| Crystal | Symmetry | System | Method | Remark | Calculated smallest direct gap [eV] |
|---|---|---|---|---|---|
| Mg2SnSiN4 | C2 | at 8 GPa | DFT-LDA | - | 2.728 |
| Si2GeSn | R3m | +0.8% uniaxial strain along [1-100] | rSCAN | doubtful: the gap is so narrow that the bands may be crossed or inverted | 0.036 |
| La3AgSiS7 | P6_3 | - | GGA-PBE | - | 2.101 |
| ordered Cs0.5Na0.5F | R-3m | - | HSE06@PBE | - | 7.525 |